Simulation summary

## IrPdZn4 (C2/m, No. 12)
r²SCAN results
unscreened intraband plasma energy: 6.30 eV
lowest unscreened intraband plasma energy over electric-field directions: 5.43 eV
first (lowest) plasmon energy: 14.91 eV
localized surface plasmon resonance quality factor −ε1/ε2 at 633 nm: 0.58
solar absorptance αs (opaque): 35 %
VLT (10 nm film): 35 %

## Ba3In2Se6 (C2/c, No. 15)
r2SCAN+rVV10 results
shear modulus G: 16.2 GPa
Young's modulus (Y): 41.5 GPa
Poisson coefficient: 0.28
crystal density: 5.31 g/cm³
K: 30.9 GPa
universal anisotropy index (5G_V/GR + KV/KR − 6): 0.62

## HgCo2S4 (Fd-3m, No. 227)
r²SCAN results
energy above the convex hull: 21 meV per atom
E_coh per atom: 3.52 eV/atom
crystal density: 6.20 g/cm³
formation energy with SOC: -0.428 eV/atom

## CaYCuSe3 (P21/m, No. 11)
r²SCAN results
electron effective mass along b: 0.30 m₀
conduction-band effective mass along a: 0.38 m₀

## CaLa2As3 (P-3m1, No. 164)
r2SCAN+rVV10 results
reflectivity at 450 nm: 27 %
reflectivity at 550 nm: 22 %
reflectivity at 633 nm: 26 %
reflectivity at 650 nm: 26 %

## CoNbTe2 (P21/c, No. 14)
r2SCAN+rVV10 results
ε2 at 3 eV excluding the intraband (Drude) term: 13
ε2 at 5 eV excluding the intraband (Drude) term: 9.4

## LaYPS (R3m)
r²SCAN results
L*: 49
CIELAB a*: -11
CIELAB b* (+ yellow, − blue): -16
CIELAB chroma: 19

## ScRuIrSi2 (I-4m2, No. 119)
r²SCAN results
remark: metallic, and in good metals electrons carry most of the heat
B/G: 2.03
longitudinal sound velocity: 6.11 km/s
vt: 3.33 km/s
average sound velocity: 3.71 km/s
θD: 442 K
minimum lattice thermal conductivity: 1.1 W m⁻¹ K⁻¹

## Sr2HoSbO6 (P21/c)
r²SCAN results
remark: 4f levels left out
linear pressure coefficient of Eg: 68.0 meV/GPa
calculated band gap volume deformation potential: -10.1 eV
calculated volume deformation potential of the minimum direct band gap: -10.2 eV
K: 149 GPa

## Y4ScAg (P4/mmm, No. 123)
r²SCAN results
on-site magnetic moment m_Sc: -0.73 μ_B

## Ba2CrPuO6 (Fm-3m, No. 225)
r2SCAN+U results
ΔEf: -3.07 eV/atom

## Al10Si2O19 (Pm, No. 6)
r²SCAN results
mean atoms-in-molecules (AIM) charge on Al: 2.58 e
mean atoms-in-molecules (AIM) charge on Si: 3.33 e
mean atoms-in-molecules (AIM) charge on O: -1.71 e

## Rb2MnFeH6 (P-3m1, No. 164)
r²SCAN results
Nv at room temperature: 8.4e+20 per cm³
VB1–VB2 splitting in the spin channel of the VBM: 0.00 eV
energy distance to the opposite-spin VBM: 0.20 eV

## C12H13CuNO3 (P-1, No. 2)
r2SCAN+rVV10 results
2p orbital population per C atom (occupied states): 2.8
occupied C 2p band centre relative to the VBM: -5.41 eV
2p orbital population per O atom (occupied states): 4.7
occupied O 2p band centre relative to the VBM: -4.59 eV

## HfNb2Ge (Cmcm, No. 63)
r²SCAN results
incompressibility: 161 GPa

## Ag2AuSn4 (C2/m, No. 12)
r²SCAN results
ε2 at 3 eV excluding the intraband (Drude) term: 8.6
ε2 at 5 eV excluding the intraband (Drude) term: 4.2